First-principles data

| compound | space group | system | method | remark | result |
|---|---|---|---|---|---|
| monoclinic GeIrSe | #4 | iodine substitutional on selenium (I_Se), 2a site at x = 0.15, y = 0.75, z = 0.62, growth conditions giving the lowest defect formation energy | r2SCAN with HSE06 band edges | further charges may be stable | formation energy with Fermi level at valence band top (charge +1) 1.35 eV; formation energy with Fermi level at valence band top (charge 0) 2.59 eV |
| Cu2MnSiS4 | Pmn21 | (010) surface, ending in 2 S over 2 Cu, from the bulk band edges | r2SCAN | - | electron affinity 3.63 eV |
| Si | - | silicon vacancy (Vac_Si) | HSE06 | the host may rearrange around v_Si(-2); shallow levels aren't counted | lowest stable charge -2 e |
| monoclinic Ni₂P₂O₇ | #12 | (110) surface, 2 O termination above Ni | r2SCAN+U | - | filled surface states above valence top 0.24 eV; empty surface states below conduction bottom 0.46 eV; tensile surface stress averaged over directions 2.4 N/m |
| tetragonal FePd₂ | #139 | single strontium impurity atom | r2SCAN | it replaces Pd | heat of solution at saturation 2.74 eV; change of volume 15.8 Å³ per solute atom |
| monoclinic Ca₃SiN₃F | #15 | (010) surface, 2 Ca termination above 2 N | r2SCAN | - | outer atoms move out from slab middle (Ca) -0.28 Å |
| orthorhombic YSc | #51 | (101) surface, Sc termination above Y | r2SCAN | - | surface energy 1.22 J/m2 |
| monoclinic Ca₃Ga₂N₄ | #15 | gallium-on-nitrogen antisite defect (Ga_N), site (0.12, 0.33, 0.02), multiplicity 8, Wyckoff letter f | r2SCAN with HSE06 band edges | further charges may be stable | transition level above valence band (+4/+2) 0.66 eV; transition level below conduction band (+4/+2) 2.52 eV; transition level above valence band (+2/+1) 0.84 eV; transition level below conduction band (+2/+1) 2.33 eV; transition level above valence band (+1/0) 1.25 eV; transition level below conduction band (+1/0) 1.93 eV |